Computed values

| Crystal | Case | Method | Remark | Result |
|---|---|---|---|---|
| reaction Mo(C6H6)2* → Mo(cyclo[CCHCHCHCHCH])(C6H6)* + H* on CO-precovered Mo(110), CO density 9.1 nm⁻² | 1.75 nm² surface supercell | rev-vdW-DF2 | this method missed its lab check on clean surfaces' barriers; the program warned about an electronic state; the barrier may be too low, as DFT didn't follow the whole path; DFT didn't follow the whole path | activation barrier from the adsorbed reactant 0.87 eV |
| reaction Si2Cl6* → SiCl2SiCl3* + Cl* on Si-terminated IrSi(011) (axes b < a < c) precovered with 19.1 Ir per nm² | 1.57 nm² surface supercell | RPBE//rev-vdW-DF2 | the surface itself rearranges; the saddle is mainly another motion than the bond's breaking; the reactant is unbound in this method, so this means little | activation barrier from the adsorbed reactant 0.36 eV |
| CH3OH* → CH3O* + H* on acac-precovered Ru(10-15) (1.8 acac/nm²) | 1.69 nm² cell, acac: acetylacetonate | RPBE//rev-vdW-DF2 | the barrier may be too high, as the path starts above the reactants' lowest state | activation barrier from the adsorbed reactant 0.90 eV; reverse activation barrier from the separately adsorbed products 1.41 eV |
| reaction Cu(P(CH3)3)(acac)* → Cu(P(CH3)3)* + acac* on Al-terminated θ-CuAl2(001) precovered with 1.6 acac per nm² | 1.83 nm² cell, acac: acetylacetonate | rev-vdW-DF2 | this method missed its lab check on clean surfaces' barriers; the surface itself rearranges; an adsorbed state may be short-lived; it may split as it lands; the layer rearranges into a higher form than its reference, and a lower one may exist; only an estimate, as no saddle converged | activation barrier from the adsorbed reactant 0.21 eV |
| dissociation of adsorbed CH3CH(CH3)OH into adsorbed CH3CH(CH3)O and H on CO-precovered Ir(111) (7.8 CO per nm²) | 1.03 nm² surface supercell | RPBE//rev-vdW-DF2 | the layer rearranges into a higher form than its reference, and a lower one may exist; the reactant is unbound in this method, so this means little | activation barrier from the adsorbed reactant 0.99 eV |
| reaction Zr(cyclo[C(CH2)CHCHCHCH])(CH3O)(MeCp)(CH3)* → Zr(CH3O)(MeCp)(CH3)* + cyclo[C(CH2)CHCHCHCH]* on Al-terminated D023-ZrAl3(110) | - | RPBE//rev-vdW-DF2 | the saddle is mainly another motion than the bond's breaking | activation barrier from the adsorbed reactant 1.62 eV |
| CCHNH* → CCHN* + H* on Co/Si-terminated CoSi2(110) | - | RPBE//rev-vdW-DF2 | - | activation barrier from the adsorbed reactant 1.28 eV |
| the reaction H2* → 2 H* on Al/Sc-terminated Al3Sc(111) precovered with 8.6 CH3 per nm² | 1.16 nm² cell | r2SCAN+rVV10//rev-vdW-DF2 | the same calculation in rev-vdW-DF2 missed its lab check on clean surfaces' barriers | activation barrier from the adsorbed reactant 0.57 eV; reverse activation barrier from the separately adsorbed products 1.12 eV; energy of the transition state relative to the gas-phase reactant 0.51 eV |
| reaction Ti(N(CH3)2)3(Cp)* → Ti(N(CH3)2)3* + (Cp)* on Si-terminated C54-TiSi2(111) precovered with 7.7 CH3 per nm² | 1.82 nm² surface supercell | RPBE//rev-vdW-DF2 | the surface itself rearranges; an adsorbed state may be short-lived; only an estimate, as no saddle converged; the reactant is unbound in this method, so this means little | activation barrier from the adsorbed reactant 2.36 eV |
| CH3O* → CH3* + O* on η2-CuAl(001) (Al/Cu-terminated, axis convention b < c < a) | - | RPBE//rev-vdW-DF2 | - | activation barrier from the adsorbed reactant 1.52 eV |
| the reaction Hf(NH3)I3* → Hf(NH2)I3* + H* on Hf/N-terminated HfN(100) | - | RPBE//rev-vdW-DF2 | the barrier may be too low, as DFT didn't follow the whole path | activation barrier from the adsorbed reactant 0.42 eV |
| dissociation of adsorbed Si2H6 into adsorbed SiH3SiH2 and adsorbed H on Ni-terminated δ-Ni2Si(100), axes ordered b < a < c, at a CH2CHCH2 precoverage of 2.9 nm⁻² | 1.05 nm² surface supercell | rev-vdW-DF2 | this method missed its lab check on clean surfaces' barriers; the layer rearranges into a higher form than its reference, and a lower one may exist; it may split as it lands | activation barrier from the adsorbed reactant 0.05 eV |
| the reaction Rh(cyclo[CCH2CH2CHCHCH2CH2CH])(EtCp)* → Rh(EtCp)* + cyclo[CCH2CH2CHCHCH2CH2CH]* on Rh(100) | - | r2SCAN+rVV10//rev-vdW-DF2 | the same calculation in rev-vdW-DF2 missed its lab check; an adsorbate's ring lies on the surface, and has nearly left its metal; a much lower path may exist; DFT didn't follow the whole path; the saddle is mainly another motion than the bond's breaking | activation barrier from the adsorbed reactant 1.79 eV |
| Ta(CH3)3Cl2* dissociation to Ta(CH2)(CH3)2Cl2* + H* on the (110) face of Al-terminated Al3Ta carrying 5.0 C2H5 per nm² | 1.4 nm² surface supercell | optB88-vdW//rev-vdW-DF2 | the same calculation in rev-vdW-DF2 missed its lab check on clean surfaces' barriers; the layer rearranges into a higher form than its reference, and a lower one may exist; a lower path may have been missed | activation barrier from the adsorbed reactant 2.13 eV; energy of the transition state relative to the gas-phase reactant 1.52 eV |
| the reaction SiH2I2* → SiHI2* + H* on Si-terminated NiSi2(111) precovered with 1.7 PF3 per nm² | 1.15 nm² cell | r2SCAN+rVV10//rev-vdW-DF2 | the same calculation in rev-vdW-DF2 missed its lab check on clean surfaces' barriers; an adsorbed state may be short-lived | activation barrier from the adsorbed reactant 0.57 eV; reverse activation barrier from the separately adsorbed products 1.79 eV |
| dissociation of adsorbed Si3H8 into SiH3SiH2SiH2* and H* on Si-terminated WSi2(112) (tetragonal phase) bearing 9.6 CO per nm² | 1.24 nm² surface supercell | RPBE//rev-vdW-DF2 | the surface itself rearranges; the layer rearranges into a lower form than its reference; the layer has a lower arrangement that the search missed; counts from the reactant's rearranged layer; the top may be too high, as its layer is in a higher form than the reactant's; the search may have missed a lower arrangement of the layer; may include a further rebuilding of the surface; the layer is metastable; only an estimate, as no saddle converged; the reactant is unbound in this method, so this means little | activation barrier from the adsorbed reactant 1.65 eV |
| SiH2OC(CH3)(CHC(CH3)(O))(ads) → SiHOC(CH3)(CHC(CH3)(O))(ads) + H(ads) on Pt(111) | - | RPBE//rev-vdW-DF2 | the saddle is mainly another motion than the bond's breaking | activation barrier from the adsorbed reactant 0.13 eV |
| the reaction AlH3(N(CH3)3)* → AlH3* + N(CH3)3* on Al-terminated Ni2Al3(10-11) | - | optB88-vdW//rev-vdW-DF2 | the same calculation in rev-vdW-DF2 missed its lab check; the barrier may be too low, as DFT didn't follow the whole path | activation barrier from the adsorbed reactant 1.02 eV; energy of the transition state relative to the gas-phase reactant -1.01 eV |
| the reaction AlHCl* → AlH* + Cl* on Al-terminated NiAl(100) | - | rev-vdW-DF2 | this method missed its lab check; an earlier saddle may be higher | activation barrier from the adsorbed reactant 0.23 eV |
| SiH2Cl2* dissociation to SiH2Cl* + Cl* on the (110) face of Si-terminated Mo3Si carrying 3.0 CO per nm² | 1.35 nm² surface supercell | optB88-vdW//rev-vdW-DF2 | the same calculation in rev-vdW-DF2 missed its lab check on clean surfaces' barriers; an adsorbed state may be short-lived; it may split as it lands | activation barrier from the adsorbed reactant 0.35 eV |
| reaction Ru(tmm)(CO)3* → Ru(CH2C(CH)CH2)(CO)3* + H* on Al-terminated RuAl(100) precovered with 16.1 H per nm² | 1.61 nm² cell, tmm: trimethylenemethane | RPBE//rev-vdW-DF2 | - | activation barrier from the adsorbed reactant 1.24 eV; energy of the transition state less that on the clean surface, both relative to the gas -0.30 eV |
| the reaction Ta(N(CH3)2)5(NH3)* → Ta(N(CH3)2)5(NH2)* + H* on N-terminated ε-TaN(10-11) | - | rev-vdW-DF2 | this method missed its lab check; further bonds break past the saddle | activation barrier from the adsorbed reactant 0.89 eV |
| the reaction SiBr3N(CH3)2* → N(CH3)2* + SiBr3* on Mo/Si-terminated tetragonal MoSi2(110) | - | r2SCAN+rVV10//rev-vdW-DF2 | the same calculation in rev-vdW-DF2 missed its lab check; an adsorbate has partly split; only an estimate, as no saddle converged | activation barrier from the adsorbed reactant 1.18 eV |
| Si(CH3)3(OC(CH3)(CHC(CH3)(O)))* → Si(CH3)2(OC(CH3)(CHC(CH3)(O)))* + CH3* on the Cu(111) surface | - | rev-vdW-DF2 | this method missed its lab check | activation barrier from the adsorbed reactant 1.76 eV; energy of the transition state relative to the gas-phase reactant 0.72 eV |